Task: estimate the rev-vdW-DF2 result for AlHCp adsorbed on Al-terminated NiAl(100) (remark: an adsorbate's ring lies on the surface, and has nearly left its metal).
Answer: d_min(Al_ads-Al_surf) 2.51 Å, shortest adsorbate-to-substrate C–Al bond distance 2.04 Å, shortest adsorbate-to-substrate H–Al bond distance 1.73 Å, longest intra-adsorbate C-C bond length 1.57 Å, adsorbate Al–C bond length 1.99 Å and adsorbate Al–H bond length 1.78 Å

Task: estimate the rev-vdW-DF2 result for Al(C2H5)3 adsorbed on Al-terminated Al3Ti(110) precovered with 2.9 N(CH3)2 per nm² (1.4 nm² cell) (remark: it may split as it lands).
Answer: d_min(Al_ads-Al_surf) 3.13 Å, largest Al-C bond length inside the adsorbate 2.03 Å and C-C bond length of the adsorbed species 1.54 Å

Task: estimate the rev-vdW-DF2 result for AlH2Cl adsorbed on the (10-11) facet of Ni2Al3 with Al as the terminating layer.
Answer: d_min(Al_ads-Al_surf) 2.53 Å, shortest adsorbate-to-substrate Cl–Al bond distance 2.39 Å, shortest adsorbate-to-substrate H–Al bond distance 1.75 Å, adsorbate Al–Cl bond length 2.36 Å and largest Al-H bond length inside the adsorbate 1.80 Å